First-principles data

HSE06 on r2SCAN geometries predicts that an O atom (of a hydroxyl; neighbours Zn at 1.99 Å (which has 4 O), Zn at 2.05 Å (4 O), In at 2.50 Å (4 O); H at 0.974 Å; 0.97 Å from the defect) at interstitial H (charge -1; as a hydroxyl; nearest metals Zn at 2.5 Å, Zn at 2.5 Å, In at 2.6 Å, Ga at 2.7 Å and Ga at 2.9 Å) in amorphous InGaZnO4 of low density (5.53 g/cm³) (remark: such values missed their lab check; a learned potential made the glass; metals trap two of the electrons, and in HSE06 such forms are almost never as stable as charge +1) has a NQCC C_Q for ¹⁷O of -5.38 MHz and an asymmetry parameter η of the electric field gradient tensor of 0.32.
r2SCAN predicts that an O atom (bonded to 3 In and 1 Zn; to 3 In without the defect; 3.63 Å from the defect) at an O vacancy holding one H (charge +1; as H on metal; the missing O was bonded to 3 In and 1 Zn; nearest metals Zn at 1.6 Å, In at 2.1 Å, In at 2.6 Å, Zn at 3.0 Å and In at 3.0 Å) in amorphous In-Ga-Zn oxide (In:Ga:Zn = 5:1:3) (remark: such values missed their lab check; a learned potential made the glass) has a NQCC C_Q for ¹⁷O of 3.39 MHz and an asymmetry parameter η of the electric field gradient tensor of 0.69.
r2SCAN predicts that an O atom (bonded to 3 In and 1 Ga at 1.88 to 2.31 Å) in amorphous InGaO_x (In/Ga = 3/1) (defect-free, quenched sample 4) (remark: such values missed their lab check; a learned potential made the glass) has a NQCC C_Q for ¹⁷O of 2.60 MHz and an asymmetry parameter η of the electric field gradient tensor of 0.08.
r2SCAN gives an O atom (bonded to 3 In at 2.03 to 2.20 Å) in amorphous multicomponent oxide with In, Ga and Zn cations in a mole ratio of 4:1:1 (defect-free, quenched sample 3) (remark: such values missed their lab check; a learned potential made the glass) a NQCC C_Q for ¹⁷O of 4.83 MHz and an asymmetry parameter η of the electric field gradient tensor of 0.30.
r2SCAN predicts that an O atom (bonded to 1 In and 2 Ga; 3.08 Å from the defect) at an O vacancy (charge 0; the missing O was bonded to 1 In and 2 Ga; nearest metals Ga at 1.5 Å, Ga at 1.6 Å, In at 2.3 Å, In at 3.5 Å and Ga at 3.6 Å) in amorphous In-Ga oxide (In:Ga = 1:1) (remark: such values missed their lab check; a learned potential made the glass; includes a lasting rearrangement of the glass) has a NQCC C_Q for ¹⁷O of 4.87 MHz and an asymmetry parameter η of the electric field gradient tensor of 0.35.
r2SCAN gives an O atom (bonded to 2 In and 2 Zn; 3.27 Å from the defect) at an O vacancy holding one H (charge -1; as H on metal; the missing O was bonded to 1 In and 3 Zn; nearest metals In at 1.4 Å, Zn at 1.8 Å, Zn at 2.1 Å, Zn at 2.7 Å and Zn at 3.3 Å) in amorphous InZnO_x (In/Zn = 1/3) (remark: such values missed their lab check; a learned potential made the glass; it may ionize in a larger cell; metals trap two of the electrons, and in HSE06 such forms are almost never as stable as charge +1) a NQCC C_Q for ¹⁷O of 2.69 MHz and an asymmetry parameter η of the electric field gradient tensor of 0.79.
r2SCAN predicts that an O atom (bonded to 1 In and 2 Ga; 2.66 Å from the defect) at interstitial H (charge +1; as a hydroxyl; nearest metals Ga at 2.4 Å, Ga at 2.5 Å, Ga at 2.5 Å, Ga at 2.7 Å and In at 3.2 Å) in amorphous In-Ga-Zn oxide (In:Ga:Zn = 1:3:2) (remark: such values missed their lab check; a learned potential made the glass) has a NQCC C_Q for ¹⁷O of 5.42 MHz and an asymmetry parameter η of the electric field gradient tensor of 0.59.